Simulation summary

With HSE06, we obtain for MgCN2 (R-3m, no. 166) ((0001) biaxial strain, ε = +2.25%) a calculated smallest direct gap of 5.710 eV, an energy relative to the unstrained cell of 5.558 meV/atom and a mean in-plane stress, positive in tension of 3.732 GPa.
With LDA, we obtain for Na3PTe4 (I-43m, no. 217) (remark: doubtful: it includes the strain energy of another functional's geometry) an energy of formation of -0.45 eV/atom.